DFT results

When AuSbF6 [Fm-3m] is calculated with DFT-r2SCAN, the average electron effective mass is 0.51 m_0. We ran DFT-r2SCAN on cubic ThTl₃ [Pm-3m, No. 221] and found that its Th–Tl nearest-neighbor distance is 3.40 angstrom. When orthorhombic Ba₂Si₅N₈ [Pmn2₁, No. 31] is calculated with DFT-r2SCAN, the average Bader volume of Ba is 22.6 Å^3, the average Bader volume of Si is 3.2 Å^3 and the average Bader volume of N is 16.0 Å^3. When Nb2InB [P63/mmc] is calculated with DFT-r2SCAN, the volume is 17 Å3/atom. We ran DFT-r2SCAN on CaYMg6 [Amm2] and found that its σ_abs/V for a small spherical nanoparticle in water at λ = 400–700 nm is 24 μm²/μm³ and its σ_abs/V for a small spherical nanoparticle in water at λ = 700–1350 nm is 3.9 μm²/μm³. We ran r2SCAN+rVV10 on monoclinic LiPuBr₅ [C2/c, No. 15] and found that its Li–Br nearest-neighbor distance is 2.52 angstrom and its Pu–Br nearest-neighbor distance is 2.72 angstrom. We ran DFT-r2SCAN on La6GaSn [P4/mmm] and found that its σ_abs/V for a small spherical nanoparticle in water at λ = 400–700 nm is 17 μm²/μm³ and its σ_abs/V for a small spherical nanoparticle in water at λ = 700–1350 nm is 3.7 μm²/μm³. When the Mössbauer hyperfine parameters of 121Sb in tetragonal Y₄Ni₄Bi₃Sb₅ [P-4m2, No. 115] is calculated with DFT-r2SCAN, the average Mössbauer isomer shift (IS) referenced to InSb is 1.04 mm/s. When rhombohedral Y₈GeSe₃S₃ [R-3m, No. 166] is calculated with DFT-r2SCAN, the Im ε_inter at ħω = 3 eV is 4.7 and the Im ε_inter at ħω = 5 eV is 6.3. When CuPdPtS4 [Imma] is calculated with DFT-HSE06, the computed band gap E_g is 0.3 eV. We ran DFT-r2SCAN on tetragonal Pt₂AgIn₂ [P4/mbm, No. 127] and found that its density of electronic states at ε_F is 0.30 per eV per atom. When tetragonal Ag₃Au₄Sn [I4/mmm, No. 139] is calculated with DFT-r2SCAN, the tin electric field gradient (V_zz) is 2.90 ×10²¹ V/m² and the η_Q(Sn) is 0.00.